Computed values

Formula & Space group & Case & Method & Calculated smallest direct gap [eV] \\
\hline
ilmenite-type ZnGeO$_{3}$ & R$\bar{3}$ & strained +0.75% in shear between [0001] and [1$\bar{1}$00] & PBEsol & 2.478 \\
orthorhombic MgAlNO & Pmc2$_{1}$ & - & PBEsol & 3.145 \\
orthorhombic CO$_{2}$ & Pbcn & under an applied pressure of 4.5 GPa & r²SCAN+rVV10 & 7.358 \\
orthorhombic BaGa$_{2}$B$_{2}$O$_{7}$ & Cmcm & - & HSE06 & 6.042 \\